We ran DFT-r2SCAN on In₂Rh₄LaCa (112̄0) in P6̄m2 (t_film = 9.1 Å) and found that its average nearest-neighbour interatomic distance is 2.691 Å, its separation of the film's two opposite outermost atomic planes is 7.350 Å and its separation of the closest pair of atoms is 2.577 Å. When a film with its surfaces parallel to the (101) planes of Sc₂Sb (thickness ≈ 7 Å, Y substituted for the outermost Sc) is calculated with DFT-PBEsol, the average nearest-neighbour interatomic distance is 2.962 Å, the out-of-plane distance between the outermost atoms is 6.471 Å and the nearest-neighbour distance from a substitution site to the rest of the slab is 2.895 Å. We ran r²SCAN+D3(BJ) on a 2D slab of Ta₂CSb₂ in R3̄m (2-layer slab) and found that its average nearest-neighbour interatomic distance is 2.500 Å, its out-of-plane distance between the outermost atoms is 17.64 Å and its mean layer spacing is 10.72 Å. We ran DFT-r2SCAN on the (010) surface of NbVMo2B4 in Amm2 (4.7 Å film) and found that its average nearest-neighbour interatomic distance is 1.995 Å, its separation of the film's two opposite outermost atomic planes is 3.176 Å and its separation of the closest pair of atoms is 1.709 Å. We ran DFT-r2SCAN on VHfO₄ (001) in P2₁/c (t_film = 4.9 Å) and found that its average nearest-neighbour interatomic distance is 1.889 Å, its separation of the film's two opposite outermost atomic planes is 4.166 Å and its separation of the closest pair of atoms is 1.715 Å. When Al₃Zn (110) in P4/mmm (t_film = 8.0 Å) is calculated with DFT-r2SCAN, the average nearest-neighbour interatomic distance is 2.764 Å, the separation of the film's two opposite outermost atomic planes is 6.084 Å and the separation of the closest pair of atoms is 2.744 Å. We ran DFT-r2SCAN on RuTa₁₁ (001) in Immm (t_film = 13.7 Å) and found that its average nearest-neighbour interatomic distance is 2.766 Å, its separation of the film's two opposite outermost atomic planes is 11.48 Å and its separation of the closest pair of atoms is 2.689 Å. When the (010) surface of Ir2MnTe6 in C2/m (5.9 Å film) is calculated with DFT-r2SCAN, the average nearest-neighbour interatomic distance is 2.574 Å, the separation of the film's two opposite outermost atomic planes is 4.198 Å and the separation of the closest pair of atoms is 2.492 Å. When Al₂AgPtTi₂ (112̄0) in P6̄m2 (t_film = 6.6 Å) is calculated with DFT-r2SCAN, the average nearest-neighbour interatomic distance is 2.606 Å, the separation of the film's two opposite outermost atomic planes is 4.761 Å and the separation of the closest pair of atoms is 2.428 Å. We ran DFT-r2SCAN on Ni₄TaP₂ (001) in P4₂/mnm (t_film = 5.2 Å) and found that its average nearest-neighbour interatomic distance is 2.259 Å, its separation of the film's two opposite outermost atomic planes is 3.716 Å and its separation of the closest pair of atoms is 2.178 Å. When GaCo₃Sc₂ (101̄0) in P6₃/mmc (t_film = 12.9 Å) is calculated with DFT-r2SCAN, the average nearest-neighbour interatomic distance is 2.520 Å, the separation of the film's two opposite outermost atomic planes is 11.48 Å and the separation of the closest pair of atoms is 2.231 Å. We ran DFT-r2SCAN on the (11-20) surface of SrMgPdAg in R3m (4.6 Å film) and found that its average nearest-neighbour interatomic distance is 2.749 Å, its separation of the film's two opposite outermost atomic planes is 2.594 Å and its separation of the closest pair of atoms is 2.559 Å. We ran DFT-r2SCAN on Zn₂Pd₆B (111) in Fm3̄m (t_film = 4.6 Å) and found that its average nearest-neighbour interatomic distance is 2.181 Å, its separation of the film's two opposite outermost atomic planes is 2.380 Å and its separation of the closest pair of atoms is 2.043 Å. We ran DFT-PBEsol on a film with its surfaces parallel to the (001) planes of Ta₃GeSi₅ (~13 Å slab cut parallel to {0001} of the hexagonal parent structure, with Pt occupying the outermost Si sites) and found that its average nearest-neighbour interatomic distance is 2.601 Å, its out-of-plane distance between the outermost atoms is 11.39 Å and its nearest-neighbour distance from a substitution site to the rest of the slab is 2.662 Å. When Al₁₁Cu (100) in C2/m (t_film = 14.5 Å) is calculated with DFT-r2SCAN, the average nearest-neighbour interatomic distance is 2.699 Å, the separation of the film's two opposite outermost atomic planes is 13.23 Å and the separation of the closest pair of atoms is 2.566 Å. When the (100) surface of Sr2Ag2Ge in C2/c (9.8 Å film) is calculated with DFT-r2SCAN, the average nearest-neighbour interatomic distance is 2.914 Å, the separation of the film's two opposite outermost atomic planes is 8.121 Å and the separation of the closest pair of atoms is 2.710 Å. When CuSrSF (100) in P4/nmm (t_film = 9.7 Å) is calculated with DFT-HSE06, the average nearest-neighbour interatomic distance is 2.348 Å, the separation of the film's two opposite outermost atomic planes is 8.504 Å and the separation of the closest pair of atoms is 2.234 Å. When AlGa₂P₃ (100) in C2 (t_film = 11.6 Å) is calculated with DFT-r2SCAN, the average nearest-neighbour interatomic distance is 2.339 Å, the separation of the film's two opposite outermost atomic planes is 10.04 Å and the separation of the closest pair of atoms is 2.313 Å. We ran DFT-r2SCAN on InFe₂Nb (110) in Fm3̄m (t_film = 8.6 Å) and found that its average nearest-neighbour interatomic distance is 2.609 Å, its separation of the film's two opposite outermost atomic planes is 7.488 Å and its separation of the closest pair of atoms is 2.544 Å. When a 2D slab of Ni₂NbTe₂Se in P2₁/m (2-layer slab) is calculated with r²SCAN+D3(BJ), the average nearest-neighbour interatomic distance is 2.482 Å, the out-of-plane distance between the outermost atoms is 10.56 Å and the mean layer spacing is 6.731 Å. We ran DFT-r2SCAN on the (11-20) surface of BeHfSi in P63/mmc (3.7 Å film) and found that its average nearest-neighbour interatomic distance is 2.375 Å, its separation of the film's two opposite outermost atomic planes is 2.102 Å and its separation of the closest pair of atoms is 2.253 Å. We ran DFT-r2SCAN on the (110) surface of Sr2MgAu in P4/mmm (8.1 Å film) and found that its average nearest-neighbour interatomic distance is 3.272 Å, its separation of the film's two opposite outermost atomic planes is 5.511 Å and its separation of the closest pair of atoms is 3.120 Å. When Zn₃Pd (111) in Pm3̄m (t_film = 8.8 Å) is calculated with DFT-r2SCAN, the average nearest-neighbour interatomic distance is 2.638 Å, the separation of the film's two opposite outermost atomic planes is 6.824 Å and the separation of the closest pair of atoms is 2.593 Å. We ran DFT-r2SCAN on the (100) surface of Ta2SnSe4 in Imm2 (6.8 Å film) and found that its average nearest-neighbour interatomic distance is 2.577 Å, its separation of the film's two opposite outermost atomic planes is 5.566 Å and its separation of the closest pair of atoms is 2.492 Å. We ran DFT-r2SCAN on InTlF₃ (010) in C2/m (t_film = 4.4 Å) and found that its average nearest-neighbour interatomic distance is 2.163 Å, its separation of the film's two opposite outermost atomic planes is 4.671 Å and its separation of the closest pair of atoms is 2.050 Å. We ran DFT-r2SCAN on ordered Hf₀.₅Ti₀.₅NiSi (112̄0) in R3m (t_film = 4.0 Å) and found that its average nearest-neighbour interatomic distance is 2.295 Å, its separation of the film's two opposite outermost atomic planes is 1.958 Å and its separation of the closest pair of atoms is 2.204 Å. When a film with its surfaces parallel to the (100) planes of Ag₃Au₂ (thickness ≈ 10 Å, Zn substituted for the outermost Ag) is calculated with DFT-PBEsol, the average nearest-neighbour interatomic distance is 2.670 Å, the out-of-plane distance between the outermost atoms is 7.209 Å and the nearest-neighbour distance from a substitution site to the rest of the slab is 2.620 Å. We ran DFT-PBEsol on a film with its surfaces parallel to the (110) planes of PdPtMo (thickness ≈ 11 Å, indices referred to the ordered cell, Ag substituted for the outermost Pd) and found that its average nearest-neighbour interatomic distance is 2.642 Å, its out-of-plane distance between the outermost atoms is 9.673 Å and its nearest-neighbour distance from a substitution site to the rest of the slab is 2.746 Å. We ran DFT-r2SCAN on the (11-20) surface of Zr3Ta2AlC2 in P3m1 (7.9 Å film) and found that its average nearest-neighbour interatomic distance is 2.329 Å, its separation of the film's two opposite outermost atomic planes is 6.589 Å and its separation of the closest pair of atoms is 2.068 Å. When a film with its surfaces parallel to the (111) planes of Pt (thickness ≈ 9 Å, Co substituted for the outermost Pt) is calculated with DFT-PBEsol, the average nearest-neighbour interatomic distance is 2.540 Å, the out-of-plane distance between the outermost atoms is 6.320 Å and the nearest-neighbour distance from a substitution site to the rest of the slab is 2.540 Å. We ran DFT-r2SCAN on ZnCaBa (110) in P4/nmm (t_film = 5.4 Å) and found that its average nearest-neighbour interatomic distance is 3.101 Å, its separation of the film's two opposite outermost atomic planes is 3.180 Å and its separation of the closest pair of atoms is 2.961 Å. When a (110) film of Ru2CoCuAl4 (about 8 Å thick, with Ag for the outermost Al) is calculated with DFT-PBEsol, the average nearest-neighbour interatomic distance is 2.519 Å, the out-of-plane distance between the outermost atoms is 8.321 Å and the nearest-neighbour distance from a substitution site to the rest of the slab is 2.632 Å.